First-principles data

Crystal & Symmetry & Functional & E$_{surf}$ [J/m^2] \\
\hline
RhScTe(20$\bar{2}$3) & P6$_{3}$mc, no. 186 & DFT (r2SCAN) & 0.89 \\